Calculations on MgRh3Sb3V2 [Cc, No. 9] with DFT (r2SCAN) yield a Bader partial charge averaged over Mg sites of 1.62 e, a Bader partial charge averaged over V sites of 1.19 e, a Bader partial charge averaged over Rh sites of -1.23 e and a Bader partial charge averaged over Sb sites of -0.11 e.
With r2SCAN+U, we obtain for Ti4CO5 [C2/m] a mean imaginary part of the interband dielectric function from 800 to 2500 nm of 7.8.
With DFT (r2SCAN), we obtain for CaIn3La12 [P4/mmm, No. 123] an average QTAIM atomic volume of Ca of 19.7 Å^3, an average QTAIM atomic volume of La of 33.7 Å^3 and an average QTAIM atomic volume of In of 41.2 Å^3.
With r2SCAN+U, we obtain for CrFe2O5 [Cmcm, No. 63] a zz component of the Fe electric-field-gradient tensor in its principal axis system of -5.54 ×10²¹ V/m², a Fe quadrupolar asymmetry parameter ηQ of 0.66, a zz component of the Cr electric-field-gradient tensor in its principal axis system of -9.73 ×10²¹ V/m², a Cr quadrupolar asymmetry parameter ηQ of 0.75, an absolute value of the nuclear quadrupole coupling constant of chromium of 35.3 MHz and a position of the highest-frequency peak in the chromium NQR spectrum of 19.2 MHz.